Simulation summary

[DFT-PBE] hexagonal Gd2O3: largest on-site spin moment = 6.772 μB
[DFT-PBE] Sn2SiGeO8 (Immm): average volume per atom = 10.7 Å3/atom
[DFT-PBE] Mo: density of states within about 0.2 eV of the Fermi energy = 0.635 states/eV per atom, Fermi velocity averaged over the Fermi surface = 7.807 10⁵ m/s
[DFT-PBE] MgCdZnO3 (P1), N substituting for O (next to 1 Cd and 3 Mg), 1 in 12: cell spin magnetic moment = 1 μB, largest on-site spin moment = 0.584 μB